orthorhombic ZnGeN2 [Pna21] by hybrid DFT (HSE06) -> theoretical band gap Eg 3.28 eV [experiment: band gap 3.3 eV (orthorhombic, direct)]